DFT results

formula  case  theory  remark  Bader charge of the reacting Co atom at the transition state [e]  Bader charge of the reacting C atom at the transition state [e]  Bader charge of the reacting H atom at the transition state [e]
clean (0001) facet of Co  reaction Ru(EtCp)2 → C14H17Ru* + H* (by C-H scission; Ru(EtCp)2 = bis(ethylcyclopentadienyl)ruthenium) at a full inhibitor layer of (dimethylamino)trimethylsilane (bound by SiMe3(NMe2) → SiC5H14N* + ½ H2; 2.0 per nm²), A = 1.47 nm² per cell  r2SCAN+rVV10  the inhibitors move aside, over an unknown barrier  0.03  -0.28  -0.06